Crystal & Case & Theory & Remark & Result \\
\hline
H₃PO₄-assisted hydrolysis of the Si–N bond in the silicon nitride cluster model Si(NH₂)(OH)₂-NH₂ in aqueous solution & plus 3 explicit H2O, etchant conc. 1 M, proceeding associatively & ωB97M-V/C-PCM//B3LYP-D4 & this method missed its lab check & ΔG(separated reactants → adduct Int2) at 25 °C -6.5 kJ/mol; ΔG‡ of TS2 (2 H transfers) measured from the separated reactants at 25 °C -8.1 kJ/mol \\
the aqueous cleavage of the Si-O bond of Si(OH)3-OGa(OH)2(H2O) (a cluster model of a silicate of Ga) by acid hydrolysis with H3O⁺ & 3 further explicit waters, etchant at 1 mol/L, associative path & ωB97M-V/SMD//B3LYP-D4 & this method missed its lab check; includes the metal's uptake of water; the metal may hold too few waters; forms with a further bridge, which can be much lower, were left out & ΔG(separated reactants → adduct Int2) at 25 °C 19.0 kJ/mol; ΔG(separated reactants → Si-O cleavage TS3) at 25 °C 34.0 kJ/mol; Gibbs free energy of the product complex relative to the separated reactants at 25 °C 1.9 kJ/mol \\
aqueous-phase scission of the silicon–oxygen bond in SiF₃-OSi(OH)₃ (a molecular model for SiO₂) by HF & associative path, 1 extra explicit water, 1 M etchant & ωB97M-V/C-PCM//B3LYP-D4 & this method missed its lab check; a structure keeps a stray imaginary mode & ΔG(separated reactants → adduct Int2) at 25 °C 30.3 kJ/mol \\